Crystal, System, Functional, Remark, Result
amorphous phase of Hf₂Si₂O₅N₂, "reaction Si-N + HCl → Si-Cl + H-N of one molecule with one Si-N bond, at one 1.72 Å bond picked as typical, with the attacked Si bonded to 2 O and 2 N, and the leaving N to 3 Si at angles of 109° and 128° to the bond", transition-state theory on r2SCAN+rVV10, "not checked against measurements; a learned potential made the glass; other bonds change too; the search is unsure in glasses with a metal; includes the molecule's move from another atom, where it may react more easily; the attacked bond doesn't fully break; no tunnelling or back reaction", log10 of the rate constant in s⁻¹ from the pre-reaction complex at 400 °C 11.7; log10 of the rate constant in s⁻¹ from the pre-reaction complex at 900 °C 12.2
outward diffusion of P at the Rh(100) surface, "1.7 P atoms/nm², from its most stable site 2.15 to 4.3 Å deep to that on the surface", r2SCAN+rVV10 + harmonic transition-state theory on rescaled rev-vdW-DF2 geometries and vibrations, not checked against measurements; a host atom moved far off its site; the saddle leads to a state with a displaced host atom, log₁₀ rate constant (s⁻¹) at 200 °C 7.7; log₁₀ rate constant (s⁻¹) at 300 °C 8.6; log₁₀ rate constant (s⁻¹) at 400 °C 9.2
amorphous phase of InGaZnO₄, "reaction Zn-O + H2 → Zn-H + H-O of one molecule with one Zn-O bond, at one 2.06 Å bond picked as typical, with the attacked Zn bonded to 5 O, and the leaving O to 2 Zn and 2 In at angles of 84°, 115° and 138° to the bond", transition-state theory on r2SCAN+rVV10, not checked against measurements; a learned potential made the glass; may be several orders of magnitude too high; the search is unsure in glasses with a metal; reducing the cations instead may be far more favourable; no tunnelling or back reaction, log10 of the rate constant in s⁻¹ from the pre-reaction complex at 25 °C -2.8; log10(r/s⁻¹) for the per-bond rate r at 25 °C and an equilibrium gas pressure of 1 bar -19.3
inward N diffusion at Mo(111), "the most weakly bound atom of an adsorbed layer of 5.8 N atoms/nm² (3 per cell), with the others left on the surface, from its most stable site on the surface to that up to 2.15 Å deep", RPBE + harmonic transition-state theory on rescaled rev-vdW-DF2 geometries and vibrations, not checked against measurements, log₁₀ rate constant (s⁻¹) at 200 °C -14.8; log₁₀ rate constant (s⁻¹) at 300 °C -10.0; log₁₀ rate constant (s⁻¹) at 400 °C -6.7
amorphous silicon oxycarbide with 9% C and no H (modelled as Si42C10O64), "reaction Si-C + CH3OH → Si-OCH3 + H-C of one molecule with one Si-C bond, at one 2.05 Å bond picked for a low transition state, with the attacked Si bonded to 2 O and 2 C, and the leaving C to 4 Si at angles of 100°, 101° and 113° to the bond", transition-state theory on r2SCAN+rVV10, not checked against measurements; the glass is a bond-switching model; may be several orders of magnitude too high; no tunnelling or back reaction, log10 of the rate constant in s⁻¹ from the pre-reaction complex at 25 °C -2.1; log10(r/s⁻¹) for the per-bond rate r at 25 °C and an equilibrium gas pressure of 1 bar -2.1
inward transport of atomic fluorine at the ScSi (010) facet terminated by scandium, "axes c < a < b, 1.7 F atoms/nm², from its most stable site on the surface to that up to 2.15 Å deep", rev-vdW-DF2 + harmonic transition-state theory, not checked against measurements; the saddle leads to a state with a displaced host atom, log₁₀ rate constant (s⁻¹) at 200 °C -25.7; log₁₀ rate constant (s⁻¹) at 300 °C -19.1; log₁₀ rate constant (s⁻¹) at 400 °C -14.4
B migration toward the Si-terminated (101̄2) face of NbSi₂ from below, "1.0 B atoms/nm², from its most stable site 2.15 to 4.3 Å deep to that up to 2.15 Å deep", rev-vdW-DF2 + harmonic transition-state theory, not checked against measurements; the saddle leads to a state with a displaced host atom, log₁₀ rate constant (s⁻¹) at 200 °C -1.2; log₁₀ rate constant (s⁻¹) at 300 °C 1.4; log₁₀ rate constant (s⁻¹) at 400 °C 3.1
amorphous phase of ZnSnO₃, "reaction Sn-O + NH3 → Sn-NH2 + H-O of one molecule with one Sn-O bond, at one 2.03 Å bond picked as typical, with the attacked Sn bonded to 6 O, and the leaving O to 1 Zn and 2 Sn at angles of 106° and 128° to the bond", transition-state theory on r2SCAN+rVV10, "not checked against measurements; a learned potential made the glass; other bonds change too; may be several orders of magnitude too high; the search is unsure in glasses with a metal; includes the molecule's move from another atom, where it may react more easily; rough, as the saddle's unstable mode wasn't resolved; a higher saddle may lie on the way; no tunnelling or back reaction", log10 of the rate constant in s⁻¹ from the pre-reaction complex at 25 °C -7.2
amorphous hydrogenated silicon carbonitride (a-SiCN:H) containing 21 at.% hydrogen (Si₄₆N₃₂C₂₆H₂₈ model), "reaction Si-C + H2 → Si-H + H-C of one molecule with one Si-C bond, at one 1.91 Å bond picked as typical, with the attacked Si bonded to 2 N and 2 C, and the leaving C to 1 H and 3 Si at angles of 97°, 112° and 127° to the bond", transition-state theory on r2SCAN+rVV10, not checked against measurements; the glass is a bond-switching model; other bonds change too; this glass's gap and easiest reactions may be those of defects; no tunnelling or back reaction, log10 of the rate constant in s⁻¹ from the pre-reaction complex at 400 °C -10.4; log10(r/s⁻¹) for the per-bond rate r at 400 °C and an equilibrium gas pressure of 1 bar -14.2; log10 of the rate constant in s⁻¹ from the pre-reaction complex at 900 °C -1.8; log10(r/s⁻¹) for the per-bond rate r at 900 °C and an equilibrium gas pressure of 1 bar -5.4
in-diffusion of S at Si/Ti-terminated C54-TiSi₂(131), "axes a < b < c, 1.4 S atoms/nm², from its most stable site on the surface to that 2.15 to 4.3 Å deep", RPBE + harmonic transition-state theory on rescaled rev-vdW-DF2 geometries and vibrations, "not checked against measurements; rough, as the saddle is mainly a motion of other atoms; the saddle leads to a state with a displaced host atom", log₁₀ rate constant (s⁻¹) at 200 °C -43.0; log₁₀ rate constant (s⁻¹) at 300 °C -33.3; log₁₀ rate constant (s⁻¹) at 400 °C -26.5
outward diffusion of C at the ferromagnetic Co(0001) surface, "2.1 C atoms/nm², from its most stable site up to 2.15 Å deep to that on the surface", r2SCAN+rVV10 + harmonic transition-state theory on rescaled rev-vdW-DF2 geometries and vibrations, the same calculation in rev-vdW-DF2 missed its lab check, log₁₀ rate constant (s⁻¹) at 200 °C -0.3; log₁₀ rate constant (s⁻¹) at 300 °C 2.1; log₁₀ rate constant (s⁻¹) at 400 °C 3.7
outward diffusion of H at the ferromagnetic Ni(111) surface, "the most weakly bound atom of an adsorbed layer of 14.7 H atoms/nm² (7 per cell), with the others left on the surface, from its most stable site 2.15 to 4.3 Å deep to that up to 2.15 Å deep, no tunneling", rev-vdW-DF2 + harmonic transition-state theory, not checked against measurements, log₁₀ rate constant (s⁻¹) at 200 °C 7.7; log₁₀ rate constant (s⁻¹) at 300 °C 8.6; log₁₀ rate constant (s⁻¹) at 400 °C 9.3
outdiffusion of atomic fluorine at the silicon/titanium-terminated Ti₅Si₃(0001) surface, "the most weakly bound atom of an adsorbed layer of 10.4 F atoms/nm² (5 per cell), with the others left on the surface, from its most stable site 2.15 to 4.3 Å deep to that up to 2.15 Å deep", RPBE + harmonic transition-state theory on rescaled rev-vdW-DF2 geometries and vibrations, not checked against measurements, log₁₀ rate constant (s⁻¹) at 200 °C 3.1; log₁₀ rate constant (s⁻¹) at 300 °C 4.7; log₁₀ rate constant (s⁻¹) at 400 °C 5.9
amorphous phase of AlN, "reaction Al-N + H2S → Al-SH + H-N of one molecule with one Al-N bond, at one 1.84 Å bond picked for a low transition state, with the attacked Al bonded to 4 N, and the leaving N to 4 Al at angles of 87°, 119° and 125° to the bond", transition-state theory on r2SCAN+rVV10, not checked against measurements; a learned potential made the glass; other bonds change too; may be several orders of magnitude too high; the search is unsure in glasses with a metal; the attacked bond doesn't fully break; no tunnelling or back reaction, log10 of the rate constant in s⁻¹ from the pre-reaction complex at 25 °C 2.5; log10(r/s⁻¹) for the per-bond rate r at 25 °C and an equilibrium gas pressure of 1 bar -30.1
amorphous Si₄₀O₇₀ cell representing SiOₓ at x = 1.75, "reaction Si-O + HCl → Si-Cl + H-O of one molecule with one Si-O bond, at one 1.62 Å bond picked as typical, with the attacked Si bonded to 3 O and 1 Si, and the leaving O to 2 Si at an angle of 156° to the bond", transition-state theory on r2SCAN+rVV10, "not checked against measurements; the glass is a bond-switching model; may be several orders of magnitude too high; rough, as the saddle's unstable mode wasn't resolved; no tunnelling or back reaction", log10 of the rate constant in s⁻¹ from the pre-reaction complex at 25 °C -8.1; log10(r/s⁻¹) for the per-bond rate r at 25 °C and an equilibrium gas pressure of 1 bar -31.5
outward diffusion of O at the Al/Co-terminated CoAl(110) surface, "the most weakly bound atom of an adsorbed layer of 4.4 O atoms/nm² (3 per cell), with the others left on the surface, from its most stable site up to 2.15 Å deep to that on the surface", BEEF-vdW + harmonic transition-state theory on rescaled rev-vdW-DF2 geometries and vibrations, not checked against measurements; a lower route may have been missed; the saddle leads to a state with another adatom moved, log₁₀ rate constant (s⁻¹) at 200 °C 7.0; log₁₀ rate constant (s⁻¹) at 300 °C 8.0; log₁₀ rate constant (s⁻¹) at 400 °C 8.7
inward H diffusion at Cu(100), "the most weakly bound atom of an adsorbed layer of 15.4 H atoms/nm² (9 per cell), with the others left on the surface, from its most stable site on the surface to that up to 2.15 Å deep, no tunneling", BEEF-vdW + harmonic transition-state theory on rescaled rev-vdW-DF2 geometries and vibrations, "not checked against measurements; a lower minimum on the outer side makes the barrier from there higher; rough, as the saddle is mainly a motion of other atoms; the saddle leads to a state with another adatom moved", log₁₀ rate constant (s⁻¹) at 200 °C 11.7; log₁₀ rate constant (s⁻¹) at 300 °C 11.9; log₁₀ rate constant (s⁻¹) at 400 °C 12.1
amorphous phase of Al₂SiO₅, "reaction Al-O + NH3 → Al-NH2 + H-O of one molecule with one Al-O bond, at one 1.8 Å bond picked as typical, with the attacked Al bonded to 4 O, and the leaving O to 1 Si and 2 Al at angles of 92° and 138° to the bond", transition-state theory on r2SCAN+rVV10, "not checked against measurements; a learned potential made the glass; other bonds change too; the search is unsure in glasses with a metal; rough, as the saddle's unstable mode wasn't resolved; no tunnelling or back reaction", log10 of the rate constant in s⁻¹ from the pre-reaction complex at 400 °C -7.9; log10(r/s⁻¹) for the per-bond rate r at 400 °C and an equilibrium gas pressure of 1 bar -16.1; log10 of the rate constant in s⁻¹ from the pre-reaction complex at 900 °C 0.9; log10(r/s⁻¹) for the per-bond rate r at 900 °C and an equilibrium gas pressure of 1 bar -7.3
amorphous phase of SnO₂, "reaction Sn-O + H2O → Sn-OH + H-O of one molecule with one Sn-O bond, at one 2.22 Å bond picked as typical, with the attacked Sn bonded to 7 O, and the leaving O to 3 Sn at angles of 113° and 139° to the bond", transition-state theory on r2SCAN+rVV10, not checked against measurements; a learned potential made the glass; other bonds change too; the search is unsure in glasses with a metal; the attacked bond doesn't fully break; no tunnelling or back reaction, log10 of the rate constant in s⁻¹ from the pre-reaction complex at 400 °C 3.1; log10(r/s⁻¹) for the per-bond rate r at 400 °C and an equilibrium gas pressure of 1 bar -10.8; log10 of the rate constant in s⁻¹ from the pre-reaction complex at 900 °C 7.6; log10(r/s⁻¹) for the per-bond rate r at 900 °C and an equilibrium gas pressure of 1 bar -4.1
outward diffusion of B at the Si-terminated tetragonal WSi2(112) surface, "1.2 B atoms/nm², from its most stable site 2.15 to 4.3 Å deep to that up to 2.15 Å deep", RPBE + harmonic transition-state theory on rescaled rev-vdW-DF2 geometries and vibrations, not checked against measurements; a lower route may have been missed; the saddle leads to a state with a displaced host atom, log₁₀ rate constant (s⁻¹) at 200 °C 3.8; log₁₀ rate constant (s⁻¹) at 300 °C 5.4; log₁₀ rate constant (s⁻¹) at 400 °C 6.5
amorphous In2O3, "reaction In-O + NH3 → In-NH2 + H-O of one molecule with one In-O bond, at one 2.16 Å bond picked as typical, with the attacked In bonded to 6 O, and the leaving O to 4 In at angles of 100°, 110° and 127° to the bond", transition-state theory on r2SCAN+rVV10, "not checked against measurements; a learned potential made the glass; other bonds change too; may be several orders of magnitude too high; the search is unsure in glasses with a metal; includes the molecule's move from another atom, where it may react more easily; no tunnelling or back reaction", log10 of the rate constant in s⁻¹ from the pre-reaction complex at 25 °C 6.8
H diffusion into the Al-terminated γ-TiAl(110) surface, "indices of the four-atom cell, the most weakly bound atom of an adsorbed layer of 10.2 H atoms/nm² (7 per cell), with the others left on the surface, from its most stable site up to 2.15 Å deep to that 2.15 to 5 Å deep, no tunneling", BEEF-vdW + harmonic transition-state theory on rescaled rev-vdW-DF2 geometries and vibrations, not checked against measurements, log₁₀ rate constant (s⁻¹) at 200 °C 7.4; log₁₀ rate constant (s⁻¹) at 300 °C 8.4; log₁₀ rate constant (s⁻¹) at 400 °C 9.0
amorphous WO3, "reaction W-O + H2S → W-SH + H-O of one molecule with one W-O bond, at one 1.81 Å bond picked as typical, with the attacked W bonded to 4 O, and the leaving O to 2 W at an angle of 124° to the bond", transition-state theory on r2SCAN+rVV10, "not checked against measurements; a learned potential made the glass; its cells are open ones, with large voids; the search is unsure in glasses with a metal; the attacked bond doesn't fully break; no tunnelling or back reaction", log10 of the rate constant in s⁻¹ from the pre-reaction complex at 400 °C 4.1; log10(r/s⁻¹) for the per-bond rate r at 400 °C and an equilibrium gas pressure of 1 bar -0.5; log10 of the rate constant in s⁻¹ from the pre-reaction complex at 900 °C 7.7; log10(r/s⁻¹) for the per-bond rate r at 900 °C and an equilibrium gas pressure of 1 bar 1.9
inward diffusion of N at the stepped Ru(10-15) surface, "1.0 N atoms/nm², from its most stable site on the surface to that up to 2.15 Å deep", r2SCAN+rVV10 + harmonic transition-state theory on rescaled rev-vdW-DF2 geometries and vibrations, the same calculation in rev-vdW-DF2 missed its lab check, log₁₀ rate constant (s⁻¹) at 200 °C -6.0; log₁₀ rate constant (s⁻¹) at 300 °C -2.7; log₁₀ rate constant (s⁻¹) at 400 °C -0.4